Calculated properties

compound  system  method  remark  result
W lattice self-diffusion  -  RPBE  the same calculation in r2SCAN missed its lab check  E_a (diffusion, incl. any defect formation) 4.88 eV
Zn transport along the coincidence interface of Ru(0001) with TiN(111), Ti-terminated  lattices matched 16:13 by surface cells, in-plane rotation 13.9°, TiN lattice strained to fit by 0.3% and 0.3%  GGA-PBEsol  the same calculation in r2SCAN missed its lab check; an idealized interface  activation energy for diffusion along [2-1-10] (including any defect formation energy) 3.83 eV; activation energy for diffusion along [01-10] (including any defect formation energy) 3.83 eV; change in diffusion activation energy from bulk to boundary (direction of lowest activation energy) -1.15 eV; minimum Q_gb plus segregation energy, relative to lattice diffusion -1.76 eV
O diffusion along the Σ13 (510)[001] symmetric tilt grain boundary in fcc Cu  -  r²SCAN  this method missed its lab check  activation energy for diffusion along [001] (including any defect formation energy) 0.38 eV; activation energy for diffusion along [1-50] (including any defect formation energy) 1.48 eV; change in diffusion activation energy from bulk to boundary (direction of lowest activation energy) -0.21 eV; minimum Q_gb plus segregation energy, relative to lattice diffusion -1.56 eV
As migration in bulk Rh  -  r²SCAN  this method missed its lab check  E_a (diffusion, incl. any defect formation) 2.74 eV
grain-boundary diffusion of Mg in the Σ9 (114)[1-10] symmetric tilt boundary of bcc Mo  -  r²SCAN  this method missed its lab check  activation energy for diffusion along [22-1] (including any defect formation energy) 3.71 eV
In diffusion along the Σ7 (21-30)[0001] symmetric tilt grain boundary in hcp Ru  -  r²SCAN  this method missed its lab check  activation energy for diffusion along [0001] (including any defect formation energy) 3.53 eV
Al diffusion along the coincidence interface of Rh(111) with O-terminated α-quartz SiO2(0001)  matched at 13:4 surface cells, rotated by 13.9°, SiO2 strained by -1.5% and -1.5%  GGA-PBEsol  the same calculation in r2SCAN missed its lab check; an idealized interface; metastable, as the host can rebuild around the defect  activation energy for diffusion along [-101] (including any defect formation energy) 2.39 eV; activation energy for diffusion along [1-21] (including any defect formation energy) 2.39 eV; change in diffusion activation energy from bulk to boundary (direction of lowest activation energy) -1.42 eV; minimum Q_gb plus segregation energy, relative to lattice diffusion -3.89 eV
B diffusion in the fcc Ir matrix, away from grain boundaries  -  GGA-PBEsol  the same calculation in r2SCAN missed its lab check  E_a (diffusion, incl. any defect formation) 2.50 eV